DFT-LDA gives ordered Ga$_{0.2}$Al$_{0.8}$P$_{0.8}$As$_{0.2}$ [R3m] a mean electron effective mass of 0.32 electron masses.